Computed values

Formula; Symmetry; Case; Theory; Remark; Result; experimental value
NaNdTa2O6; Fm-3m; -; MACE-MPA-0 (machine-learned potential); -; "G_VRH 62.26 GPa; Young's modulus (Voigt–Reuss–Hill average) 169.5 GPa; C11 400.8 GPa; C12 105.8 GPa; C44 31.85 GPa; Poisson's ratio (Hill) 0.362"; -
RhNiCu5; Cm; -; PET-OMat-S (machine-learned potential); -; "G_VRH 55.88 GPa; Young's modulus (Voigt–Reuss–Hill average) 150.7 GPa; Poisson's ratio (Hill) 0.348; longitudinal acoustic velocity (polycrystalline average) 5.041 km s⁻¹; transverse wave speed c_T in a polycrystalline solid 2.433 km s⁻¹; Θ_D (elastic) 355.2 K"; -
Ta3W3Mo2; Cmm2; -; MACE-MPA-0 (machine-learned potential); -; "G_VRH 98.59 GPa; Young's modulus (Voigt–Reuss–Hill average) 266.1 GPa; Poisson's ratio (Hill) 0.349; longitudinal acoustic velocity (polycrystalline average) 5.163 km s⁻¹; transverse wave speed c_T in a polycrystalline solid 2.484 km s⁻¹; Θ_D (elastic) 325.2 K"; -
hafnium germanate; I-4m2; using the TiGeO4 cell parameters; DFT (r2SCAN); -; "G_VRH 40.02 GPa; Young's modulus (Voigt–Reuss–Hill average) 114.9 GPa; C11 508.6 GPa; C12 208.2 GPa; C13 240.8 GPa"; -
Hf2MoIn; P4/mmm; -; MACE-MPA-0 (machine-learned potential); -; "G_VRH 60.97 GPa; Young's modulus (Voigt–Reuss–Hill average) 160.2 GPa; C11 240.1 GPa; C12 91.00 GPa; C13 115.7 GPa; C33 173.1 GPa"; -
zirconium tin carbide MAX phase; -; -; MACE-MPA-0 (machine-learned potential); -; "G_VRH 94.29 GPa; Young's modulus (Voigt–Reuss–Hill average) 235.8 GPa; C11 281.6 GPa; C12 108.0 GPa; C13 89.41 GPa; C33 279.1 GPa"; Young's modulus = 178 GPa (211 MAX phase)
CsRb3Gd4S8; R-3m; using the CsRb3Gd4Se8 cell parameters; HSE12; -; "G_VRH 19.28 GPa; Young's modulus (Voigt–Reuss–Hill average) 46.15 GPa; C11 63.91 GPa; C12 13.17 GPa; C13 6.35 GPa; C33 51.30 GPa"; -
Rb2CdZnF6; Fm-3m; -; PET-MAD-S 1.6 (machine-learned potential); -; "G_VRH 31.66 GPa; Young's modulus (Voigt–Reuss–Hill average) 82.89 GPa; C11 125.8 GPa; C12 45.72 GPa; C44 27.03 GPa; Poisson's ratio (Hill) 0.309"; -
DySH; P-6m2; -; MACE-MPA-0 (machine-learned potential); -; "G_VRH 71.61 GPa; Young's modulus (Voigt–Reuss–Hill average) 175.1 GPa; C11 218.9 GPa; C12 75.83 GPa; C13 36.41 GPa; C33 213.9 GPa"; -
Fe2PdMn6; C2/m; -; SevenNet-0 (machine-learned potential); not the ground state; "G_VRH 47.07 GPa; Young's modulus (Voigt–Reuss–Hill average) 130.7 GPa; Poisson's ratio (Hill) 0.389; longitudinal acoustic velocity (polycrystalline average) 5.415 km s⁻¹; transverse wave speed c_T in a polycrystalline solid 2.313 km s⁻¹; Θ_D (elastic) 344.9 K"; -
AuCdAlTe3; Cm; -; DFT (r2SCAN); -; "G_VRH 17.18 GPa; Young's modulus (Voigt–Reuss–Hill average) 46.10 GPa; Poisson's ratio (Hill) 0.342; longitudinal acoustic velocity (polycrystalline average) 3.378 km s⁻¹; transverse wave speed c_T in a polycrystalline solid 1.656 km s⁻¹"; -
LiBaOH; P4/nmm; -; MACE-MPA-0 (machine-learned potential); -; "G_VRH 26.31 GPa; Young's modulus (Voigt–Reuss–Hill average) 67.46 GPa; C11 82.26 GPa; C12 48.34 GPa; C13 21.72 GPa; C33 115.9 GPa"; -
Nb3Mn; P4/nmm; -; PET-OMat-S (machine-learned potential); not the ground state; "G_VRH 10.59 GPa; Young's modulus (Voigt–Reuss–Hill average) 31.12 GPa; C11 209.2 GPa; C12 135.0 GPa; C13 143.9 GPa; C33 256.0 GPa"; -
Ba2ZnO2Cl2; C2/m; -; SevenNet-l3i5 (machine-learned potential); -; "G_VRH 13.97 GPa; Young's modulus (Voigt–Reuss–Hill average) 36.89 GPa; Poisson's ratio (Hill) 0.320; longitudinal acoustic velocity (polycrystalline average) 3.521 km s⁻¹; transverse wave speed c_T in a polycrystalline solid 1.810 km s⁻¹; Θ_D (elastic) 207.4 K"; -
HfSn2SSe5; P3m1; -; PET-OMat-S+D3(BJ) (machine-learned potential); -; "G_VRH 19.02 GPa; Young's modulus (Voigt–Reuss–Hill average) 48.11 GPa; C11 110.6 GPa; C12 33.44 GPa; C13 11.51 GPa; C33 33.09 GPa"; -
K2MnBr4; I4/mmm; -; hybrid DFT (HSE06); not the ground state; "G_VRH 8.09 GPa; Young's modulus (Voigt–Reuss–Hill average) 21.16 GPa; C11 33.79 GPa; C12 7.92 GPa; C13 12.11 GPa; C33 34.09 GPa"; -
K2RuF6; P-3m1; -; CHGNet 0.3.0 (machine-learned potential); -; "G_VRH 6.49 GPa; Young's modulus (Voigt–Reuss–Hill average) 17.56 GPa; C11 40.28 GPa; C12 17.25 GPa; C13 12.34 GPa; C33 23.63 GPa"; -
Zr2TiCrN4; Imma; -; SevenNet-l3i5 (machine-learned potential); -; "G_VRH 78.27 GPa; Young's modulus (Voigt–Reuss–Hill average) 209.9 GPa; Poisson's ratio (Hill) 0.341; longitudinal acoustic velocity (polycrystalline average) 7.052 km s⁻¹; transverse wave speed c_T in a polycrystalline solid 3.464 km s⁻¹; Θ_D (elastic) 524.5 K"; -
GdCoPbSi2; Aem2; -; PET-OMat-S (machine-learned potential); -; "G_VRH 33.24 GPa; Young's modulus (Voigt–Reuss–Hill average) 87.85 GPa; highest Gamma-point phonon wavenumber of the calculated cell 384.9 cm-1; energy relative to the I4mm ordering -54.40 meV atom⁻¹; Poisson's ratio (Hill) 0.322; longitudinal acoustic velocity (polycrystalline average) 3.929 km s⁻¹"; -
CrCo3S6; R-3; -; MACE-MPA-0 (machine-learned potential); -; "G_VRH 46.06 GPa; Young's modulus (Voigt–Reuss–Hill average) 114.9 GPa; C11 174.2 GPa; C12 64.41 GPa; C13 43.55 GPa; C33 83.57 GPa"; -
SrYZn2Ga2; P-3m1; -; SevenNet-l3i5 (machine-learned potential); -; "G_VRH 21.52 GPa; Young's modulus (Voigt–Reuss–Hill average) 56.34 GPa; C11 101.2 GPa; C12 42.34 GPa; C13 35.52 GPa; C33 48.93 GPa"; -
Ag8Ni; I4/mmm; -; SevenNet-l3i5 (machine-learned potential); -; "G_VRH 29.64 GPa; Young's modulus (Voigt–Reuss–Hill average) 81.35 GPa; C11 154.7 GPa; C12 69.03 GPa; C13 95.20 GPa; C33 129.3 GPa"; -
Nb2Fe3Co; P63/mmc; -; MACE-MPA-0 (machine-learned potential); -; "G_VRH 49.07 GPa; Young's modulus (Voigt–Reuss–Hill average) 134.1 GPa; C11 243.4 GPa; C12 125.9 GPa; C13 124.2 GPa; C33 267.8 GPa"; -
NaBrI6; R-3m; -; PET-OMat-S (machine-learned potential); -; "G_VRH 4.44 GPa; Young's modulus (Voigt–Reuss–Hill average) 11.82 GPa; C11 16.32 GPa; C12 7.22 GPa; C13 10.82 GPa; C33 14.91 GPa"; -
Pt3Al5; Cmmm; -; EAM (force field); doubtful: it relaxed to a cell whose proportions differ from the given one's by over 8%; "G_VRH 49.37 GPa; Young's modulus (Voigt–Reuss–Hill average) 134.7 GPa; Poisson's ratio (Hill) 0.364; longitudinal acoustic velocity (polycrystalline average) 4.860 km s⁻¹; transverse wave speed c_T in a polycrystalline solid 2.245 km s⁻¹; Θ_D (elastic) 303.6 K"; -
Ni3PdAu4Bi8; P-3m1; -; PET-OMat-S (machine-learned potential); -; "G_VRH 23.15 GPa; Young's modulus (Voigt–Reuss–Hill average) 63.08 GPa; C11 105.1 GPa; C12 62.80 GPa; C13 59.42 GPa; C33 114.8 GPa"; -
K2InH5; P4/mmm; -; DFT-PBEsol; -; "G_VRH 10.50 GPa; Young's modulus (Voigt–Reuss–Hill average) 26.28 GPa; C11 33.83 GPa; C12 1.36 GPa; C13 9.22 GPa"; -
Y2Zr2Se7; C2/m; -; MACE-MPA-0 (machine-learned potential); -; "G_VRH 11.61 GPa; Young's modulus (Voigt–Reuss–Hill average) 31.05 GPa; Poisson's ratio (Hill) 0.337; longitudinal acoustic velocity (polycrystalline average) 3.372 km s⁻¹; transverse wave speed c_T in a polycrystalline solid 1.673 km s⁻¹; Θ_D (elastic) 173.9 K"; -
YPd2Mg3; P6/mmm; -; MACE-MPA-0 (machine-learned potential); -; "G_VRH 30.47 GPa; Young's modulus (Voigt–Reuss–Hill average) 78.76 GPa; C11 92.89 GPa; C12 43.30 GPa; C13 46.63 GPa; C33 113.8 GPa"; -
RbTlHg2Sb2; P-3m1; -; vdW-DF2; -; "G_VRH 9.14 GPa; Young's modulus (Voigt–Reuss–Hill average) 23.50 GPa; C11 43.01 GPa; C12 21.65 GPa; C13 10.05 GPa; C33 17.47 GPa"; -
Hg2RhAl3; R-3m; at 10 GPa; PET-OMat-S (machine-learned potential); -; "G_VRH 31.01 GPa; Young's modulus (Voigt–Reuss–Hill average) 86.49 GPa; C11 159.3 GPa; C12 107.3 GPa; C13 114.8 GPa; C33 284.2 GPa"; -
In2AlAs2Sb; P-3m1; -; PET-OMat-S (machine-learned potential); -; "G_VRH 20.64 GPa; Young's modulus (Voigt–Reuss–Hill average) 55.25 GPa; C11 92.53 GPa; C12 45.82 GPa; C13 40.56 GPa; C33 77.26 GPa"; -